Simulation summary

- Al2Se2ClBr (space group Pmm2), Sb substituting for Se (site 1 of 2), under -1.2% of biaxial strain in the (001) plane (on the ordered crystal's own axes), 6.25% Sb: LDA computed E_LUMO − E_HOMO 0.000 eV
- orthorhombic ordered Ta0.25Nb0.75Sb (space group Pmm2), neutral Ta(Nb) center (site 1 of 3), 32-atom host supercell: PBEsol computed E_LUMO − E_HOMO 0.000 eV
- GeSi2N4 (space group Cc), C substituting for N (site 2 of 4), 6.25% C: HSE06@PBE computed E_LUMO − E_HOMO 2.242 eV, total magnetic moment per cell 1 μ_B, highest spin magnetic moment among all atomic sites 0.227 μ_B
- GaSb, Cd(Ga) center, 12.5% Cd-doped: PBE computed E_LUMO − E_HOMO 0.000 eV
- hexagonal AsK3 (space group P63/mmc): LDA computed E_LUMO − E_HOMO 0.087 eV
- double perovskite CoO6ReSr2: revTPSS computed E_LUMO − E_HOMO 0.000 eV
- monoclinic AlGaInP3 (space group Cm), neutral V(P) center (next to 1 Al, 1 Ga and 2 In), +1.6% biaxial epitaxial strain on (100) (ordered-phase indexing), 36-atom simulation cell: HSE06 computed E_LUMO − E_HOMO 0.000 eV
- cubic Cu2O (space group Pn-3m), neutral H(i) center, 24-atom host supercell: PBE+U computed E_LUMO − E_HOMO 0.018 eV
- trigonal Ag3AsCa3P2 (space group P3): r2SCAN (remark: doubtful: the k-points may have missed a band edge, or a crossing of bands) computed E_LUMO − E_HOMO 0.028 eV
- rhombohedral ordered Sn0.125Si0.875 (space group R3), Sb(Sn) center, 1 out of 4: r2SCAN computed E_LUMO − E_HOMO 0.000 eV
- TaNb5As3P3 (space group C2), S substituting for P (next to 6 Nb), 1 in 9: PBE computed E_LUMO − E_HOMO 0.000 eV
- monoclinic ordered Ge0.4Si0.6 (space group C2/m), Ga(Si) center (next to 4 Ge), 1 out of 18: LDA computed E_LUMO − E_HOMO 0.000 eV
- orthorhombic As2In3P (space group Imm2), Ge(In) center (next to 2 As and 2 P), 16.7% Ge-doped: SCAN computed E_LUMO − E_HOMO 0.000 eV
- Ge3Si4 (space group P1), neutral Si vacancy (site 2 of 8), 28-atom cell: GFN1-xTB (tight binding) computed E_LUMO − E_HOMO 0.000 eV
- tetragonal Cd2HgTe4Zn (space group I-4), Ga(Hg) center, 1 out of 4: PBE computed E_LUMO − E_HOMO 0.000 eV
- SnGeSi6 (space group P-42m), neutral Si-on-Ge antisite, 32-atom cell: PBEsol computed E_LUMO − E_HOMO 0.053 eV
- Sr3P4 (space group Cc), S substituting for P (8-fold site), 1 in 16: PBEsol computed E_LUMO − E_HOMO 0.000 eV
- cubic SrTiO3 (space group Pm-3m), Fe substituting for Ti, 1 in 8: mBJ computed E_LUMO − E_HOMO 0.000 eV
- cubic ordered Sc0.75In0.25N (space group Pm-3m), neutral V(In) center, 32-atom host supercell: B3LYP+D3(BJ)-ATM computed E_LUMO − E_HOMO 0.000 eV
- rhombohedral ordered ZnSe0.8Te0.2 (space group R3m), Al(Zn) center (site 4 of 5), 20% Al-doped: LDA computed E_LUMO − E_HOMO 0.000 eV
- trigonal C2HfSi (space group P3m1), Ga(Si) center (site 1 of 2), 12.5% Ga-doped: HSE06 computed E_LUMO − E_HOMO 0.000 eV, highest spin magnetic moment among all atomic sites 0.140 μ_B
- trigonal SSe2TeZr2 (space group P3m1), Ta(Zr) center (6-fold site), 1 out of 8: PBEsol computed E_LUMO − E_HOMO 0.000 eV
- Na3As-type Na3Sb, Zn(Na) center (11-fold site), 1 out of 18: PW91 computed E_LUMO − E_HOMO 0.000 eV
- trigonal C2Na2Pd (space group P-3m1), Co(Pd) center, 1 out of 6: PBEsol computed E_LUMO − E_HOMO 0.000 eV